- AuLiBa2As2 (space group P-6m2), under biaxial strain of -1% in the (10-10) plane: r2SCAN cell volume per atom 27.0 Å3/atom
- HP1-SiS2, +0.8% strain applied along the [010] axis: PET-OMat-S+D3(BJ) (machine-learned potential) lowest ω_opt(Γ) (< 0 if imaginary) 82.24 cm⁻¹
- Y2O2Te (space group I4/mmm), +1.6% biaxial (110) strain at constant perpendicular cell length: HSE06 calculated smallest valence-to-conduction band gap at the same k-point 2.997 eV
- Sn2CGe (space group P-4m2): PBEsol (remark: without LO-TO splitting) highest optical phonon frequency at Γ 492 cm⁻¹